First-principles data

rev-vdW-DF2 on r2SCAN+rVV10 geometries gives one He atom in vitreous Y2O3 (most stable site in a single supercell, center 2.35 Å from the nearest unperturbed host atom, shortest guest–host distance d(He–Y) = 2.45 Å) (remark: not checked against measurements; a learned potential made the glass) a gas insertion energy E_ins (w.r.t. the free gas, negative for binding) of 0.31 eV.
PBEsol on r2SCAN geometries predicts that an interstitial Fe atom (Fe_i) in TiB2 (space group P6/mmm) (remark: not checked against measurements; may not be converged with the cell's size) has a solution energy of Fe relative to bulk Fe of 7.49 eV.
optB86b-vdW on r2SCAN geometries predicts that K on Al's site in AuAl2 (space group Fm-3m) (remark: not checked against measurements; may not be converged with the cell's size) has a dissolution energy of K with elemental bulk K and Al as reference states of 2.99 eV.
r2SCAN+rVV10 on rescaled r2SCAN geometries gives O bound to the Si vacancy in MoSi2 (space group I4/mmm) (O uptake from H2O with H2 evolution, at a site bordered by 2 Si and 1 Mo, counting the cost of creating the vacancy by moving one Si to its elemental phase) (remark: not checked against measurements; vacancy energies converge slowly with the cell's size in this crystal) a solution energy without ZPE correction of 3.94 eV and an energy of solution corrected for zero-point vibrations using r2SCAN frequencies of 3.72 eV.
r2SCAN predicts that one phosphorus atom captured by a single vacancy in Pd (space group Fm-3m) (P coordinated by 8 Pd, vacancy formation energy included, P from PH3 releasing H2) (remark: not checked against measurements; run without spin, though r2SCAN would give the crystal moments) has a solution energy without ZPE correction of -0.98 eV and a ZPE-corrected solution energy of -1.19 eV.
RPBE on r2SCAN geometries predicts that substitutional Y on the Nb site (Y_Nb) in Nb4N3 (space group I4/mmm) (energetically preferred site among the inequivalent ones) (remark: not checked against measurements) has a dissolution energy of Y with elemental bulk Y and Nb as reference states of -0.37 eV.
RPBE on r2SCAN geometries gives substitutional Ir on the Mo site (Ir_Mo) in MoP (space group P-6m2) (rich limits from the elemental reference phases or the onset of spontaneous vacancy formation, neglecting secondary compound phases) (remark: not checked against measurements) a defect formation energy of dissolved Ir, Mo-rich chemical potentials, bulk Ir reference of 1.65 eV and a defect formation energy of dissolved Ir, P-rich chemical potentials, bulk Ir reference of 0.40 eV.
r2SCAN predicts that S bound to the Rh vacancy in RhSi (space group Pnma) (S adjacent to 4 Si and 1 Rh, including the cost of creating the vacancy, H2S as S source with H2 as by-product, elemental reservoir for the removed Rh) (remark: not checked against measurements) has a solution energy without ZPE correction of 3.43 eV and a ZPE-corrected solution energy of 3.35 eV.
PBEsol on r2SCAN geometries predicts that substitutional Ta on the Hf site (Ta_Hf) in HfC (space group Fm-3m) (rich limits from the elemental reference phases or the onset of spontaneous vacancy formation, neglecting secondary compound phases) (remark: not checked against measurements) has a defect formation energy of dissolved Ta, Hf-rich chemical potentials, bulk Ta reference of -0.53 eV and a defect formation energy of dissolved Ta, C-rich chemical potentials, bulk Ta reference of -1.75 eV.
PBE0-D3(BJ) on r2SCAN+rVV10 geometries predicts that one H2 molecule in vitreous Sc2O3 (most stable site in a single supercell, center 2.25 Å from the nearest unperturbed host atom, shortest guest–host distance d(H–O) = 2.06 Å) (remark: not checked against measurements; a learned potential made the glass; for the intact gas, which may also react with the glass) has a gas insertion energy E_ins (w.r.t. the free gas, negative for binding) of 0.04 eV.
PBE0-D3(BJ) on r2SCAN+rVV10 geometries predicts that one triplet O2 molecule in borosilicate glass with four B to 15 Si (modelled as Si30B8O72) (at one cell's lowest site, centred 3.15 Å from the nearest atom of the undisturbed glass, closest contact O to O 3.07 Å) (remark: not checked against measurements; the glass is a bond-switching model; the search can miss sites where the gas takes an electron or reacts) has a gas insertion energy E_ins (w.r.t. the free gas, negative for binding) of -0.22 eV.
r2SCAN predicts that Cl trapped at a vacancy of N in MoN (space group Pnma) (Cl next to 6 Mo and 7 N, including the vacancy's formation, Cl taken from HCl with release of H2, removed N referred to the pure element) (remark: not checked against measurements; the defect's cell may have distorted, which slightly raises its energy) has a solution energy without ZPE correction of 4.64 eV and a ZPE-corrected solution energy of 4.66 eV.
r2SCAN predicts that interstitial F in RuO2 (space group P42/mnm) (most stable site, F next to 3 Ru and 4 O, host O displaced off the lattice sites, F taken from F2 gas) (remark: not checked against measurements; run without spin, though r2SCAN would give the crystal moments) has a solution energy without ZPE correction of 1.75 eV and a ZPE-corrected solution energy of 1.79 eV.
DD-PBE0 on r2SCAN geometries predicts that an additional Sb atom dissolved in a-SiC:H (42% H) (net charge -1, Fermi energy at midgap, cell average over ground-state sites) (remark: not checked against measurements; the glass is a bond-switching model) has a formation energy with μ_Sb set to the energy of an isolated Sb atom of -0.06 eV.
RPBE on r2SCAN geometries predicts that interstitial Ti in Nb2N (space group P-31m) (remark: not checked against measurements) has a solution energy of Ti relative to bulk Ti of 5.91 eV.
optB86b-vdW on r2SCAN geometries gives substitutional Mg on the Al site (Mg_Al) in Al3Ru2 (space group I4/mmm) (energetically preferred site among the inequivalent ones) (remark: not checked against measurements) a dissolution energy of Mg with elemental bulk Mg and Al as reference states of 1.30 eV.
optB86b-vdW on r2SCAN geometries predicts that V on Ni's site in NiAl (space group Pm-3m) (rich limits set by the pure elements or spontaneous vacancies, ignoring other compounds) (remark: not checked against measurements) has a defect formation energy of dissolved V, Ni-rich chemical potentials, bulk V reference of 1.79 eV and a defect formation energy of dissolved V, Al-rich chemical potentials, bulk V reference of 0.73 eV.
r2SCAN gives La on Ru's site in RuSi (space group Pm-3m) (remark: not checked against measurements) a dissolution energy of La with elemental bulk La and Ru as reference states of 6.50 eV.
r2SCAN+rVV10 predicts that one H2 molecule in amorphous Na2Si2O5 (at one cell's lowest site, centred 2.83 Å from the nearest atom of the undisturbed glass, closest contact H to O 2.53 Å) (remark: not checked against measurements; a learned potential made the glass) has a gas insertion energy E_ins (w.r.t. the free gas, negative for binding) of -0.18 eV and a change in zero-point energy on dissolution of 0.08 eV.
r2SCAN predicts that substitutional Nb on the Rh site (Nb_Rh) in AlRh (space group Pm-3m) (rich limits from the elemental reference phases or the onset of spontaneous vacancy formation, neglecting secondary compound phases) (remark: not checked against measurements) has a defect formation energy of dissolved Nb, Rh-rich chemical potentials, bulk Nb reference of 2.84 eV and a defect formation energy of dissolved Nb, Al-rich chemical potentials, bulk Nb reference of 1.06 eV.
RPBE on rescaled r2SCAN geometries predicts that Br trapped at a vacancy of Ti in Ti5Si3 (space group P63/mcm) (the lowest of the inequivalent Ti sites, Br next to 5 Ti and 3 Si, including the vacancy's formation, Br taken from Br2 gas, removed Ti referred to the pure element) (remark: not checked against measurements) has a solution energy without ZPE correction of 2.58 eV and an energy of solution corrected for zero-point vibrations using r2SCAN frequencies of 2.61 eV.
DD-PBE0 on r2SCAN geometries predicts that H-free amorphous silicon oxycarbide (9% C) with one extra Ag atom (net charge +1, Fermi energy at midgap, cell average over ground-state sites) (remark: not checked against measurements; the glass is a bond-switching model) has a formation energy with μ_Ag set to the energy of an isolated Ag atom of -1.03 eV.
optB86b-vdW on r2SCAN geometries gives substitutional Cr on the Si site (Cr_Si) in Ni3Si (space group Pm-3m) (remark: not checked against measurements) a dissolution energy of Cr with elemental bulk Cr and Si as reference states of 2.12 eV.
PBEsol on r2SCAN geometries predicts that substitutional Be on the C site (Be_C) in TaC (space group Fm-3m) (remark: not checked against measurements) has a solution energy of Be relative to bulk Be and diamond of 1.83 eV.
r2SCAN+rVV10 on rescaled r2SCAN geometries predicts that an interstitial C atom (C_i) in TiN (space group Fm-3m) (most stable configuration, C chemical potential from CH4 (reactant) and H2 (product)) (remark: not checked against measurements) has a solution energy without ZPE correction of 6.92 eV and an energy of solution corrected for zero-point vibrations using r2SCAN frequencies of 6.38 eV.
PBEsol on r2SCAN geometries gives Ge on O's site in IrO2 (space group P42/mnm) (rich limits set by the pure elements or spontaneous vacancies, ignoring other compounds) (remark: not checked against measurements) a defect formation energy of dissolved Ge, Ir-rich chemical potentials, bulk Ge reference of 4.01 eV and a defect formation energy of dissolved Ge, O-rich chemical potentials, bulk Ge reference of 5.33 eV.
HSE06 on r2SCAN geometries gives an extra Ir atom in borophosphosilicate glass with 3 B and 2 P per 14 Si (for q = 0, averaged over cells with only the lowest-energy site of each counted) (remark: not checked against measurements; the glass is a bond-switching model) a formation energy with μ_Ir set to the energy of an isolated Ir atom of -2.33 eV.
r2SCAN predicts that an interstitial Zn atom (Zn_i) in ZrC (space group Fm-3m) (remark: not checked against measurements) has a solution energy of Zn relative to bulk Zn of 5.52 eV.
RPBE on r2SCAN geometries gives Cu on Si's site in TiSi (space group Pnma) (rich limits set by the pure elements or spontaneous vacancies, ignoring other compounds) (remark: not checked against measurements) a defect formation energy of dissolved Cu, Ti-rich chemical potentials, bulk Cu reference of -0.29 eV and a defect formation energy of dissolved Cu, Si-rich chemical potentials, bulk Cu reference of 1.19 eV.
HSE06 on r2SCAN geometries gives an interstitial Ni in p-OSG (SiCOH), CH3/Si = 2/3 (for q = 0, averaged over cells with only the lowest-energy site of each counted) (remark: not checked against measurements; the glass is a bond-switching model) a formation energy with μ_Ni set to the energy of an isolated Ni atom of -0.78 eV.
r2SCAN predicts that substitutional Ti on the Ta site (Ti_Ta) in TaN (space group P-62m) (energetically preferred site among the inequivalent ones) (remark: not checked against measurements; may not be converged with the cell's size) has a dissolution energy of Ti with elemental bulk Ti and Ta as reference states of -1.47 eV.
r2SCAN+rVV10 on rescaled r2SCAN geometries gives an interstitial I atom (I_i) in Al (space group Fm-3m) (lowest-energy site, kick-out configuration with I on the Al site, I coordinated by 13 Al, host Al displaced from lattice sites, I from HI releasing H2) (remark: not checked against measurements; the small cell strains the interstitial, raising its energy) a solution energy without ZPE correction of 6.39 eV and an energy of solution corrected for zero-point vibrations using r2SCAN frequencies of 6.40 eV.